Computed values

According to DFT-r2SCAN, Y3Rh2Cu (P-3m1, #164) has a G-modulus of 40 GPa and a modulus of elasticity in tension of 106 GPa.